First-principles data

[GGA-PBE] ordered AlP0.5As0.5 in P3m1, No. 156: theoretical bandgap = 1.71 eV
[mBJ] Zn7S4Se3 in R3m, No. 160: hole eff. mass (directional harmonic avg.) = 0.584 m₀
[rev-vdW-DF2] Ge2SnSe2Te in Imm2, No. 44, +4.5% shear strain between [001] and [100]: strain energy E_s = 6.045 meV atom⁻¹, shear component of the stress tensor = 1.664 GPa
[GFN1-xTB (tight binding)] SiGe in P-6m2, -1% biaxial strain in the (10-10) plane: V/N = 22.9 Å³/atom
[GGA-PBE] MnMgOS in Cm, No. 8 (remark: doubtful): hole eff. mass (directional harmonic avg.) = 1.421 m₀
[GGA-PBE] ordered Zn0.25Cd0.75O in P-43m, No. 215, -0.5% biaxial strain in the (001) plane: volumetric mass density = 6.233 g/cm³, mean NN distance = 2.087 Å, smallest first-neighbour distance of oxygen = 2.010 Å, largest O–ligand distance in the first coordination shell = 2.216 Å, strain perpendicular to the (001) plane = 0.822 %
[SevenNet-0 (machine-learned potential)] Sc2YN3 in C2/m, No. 12: bulk modulus B_0 = 193 GPa
[GGA-PBEsol] B1 cesium bromide, at 3 GPa: average electronic part of the relative permittivity = 2.934; vs experimental value: CsBr (CsCl structure, Pm-3m) at ambient pressure: electronic permittivity 2.78 (290 K)